DFT results

Formula; Symmetry; Case; Functional; Remark; Result
Al6Se5S; P3m1, trigonal; (0001)-plane biaxial strain: -1.5%; GLLB-SC; -; theoretical band gap 2.66 eV
WCrNi6; Pmm2; +1% uniaxial strain along [010]; SevenNet-0 (machine-learned potential); -; volume 11.5 Å³ per atom
ordered CdBeSe0.5Te1.5; P3m1, trigonal; -; r2SCAN meta-GGA; -; mean electron mass 0.18 electron masses
Ir3Co; I4/mmm, tetragonal; -2% [001] uniaxial strain; DFT-LDA; doubtful; "energy relative to the unstrained cell 7.800 meV/atom; uniaxial stress, positive in tension -9.599 GPa"
RhCo4NiGa2; R-3m; -; DFT (PBEsol); -; net moment 0.74 μB per atom
C5H8N4O4; Cc, monoclinic; at 4 GPa; DFT-LDA; -; mean electron mass 3.42 electron masses
Ru2PtAgAl6; Amm2, orthorhombic; -; DFT (PBEsol); -; density of states within about 0.2 eV of the Fermi level 0.155 states/eV per atom
Fe6In2SnSb; P-6m2, hexagonal; ferromagnetic order; optB88-vdW; doubtful: it includes the strain energy of another functional's geometry; energy of formation 0.34 eV per atom
Fe3Pt; Immm, orthorhombic; -; EAM (force field); without LO-TO splitting; top optical phonon 329 cm⁻¹
CrIr3; Pm-3m, cubic; -; PET-OMat-S (machine-learned potential); -; volume 13.9 Å³ per atom
Ta2Re4Mo; C2/m, monoclinic; -; HSE12s; -; volume 15.5 Å³ per atom
ordered Ba0.5Sr0.5ZrO3; P4/mmm, tetragonal; -; DFT (PBEsol); doubtful; hole mass (harmonic mean over directions) 1.233 m_e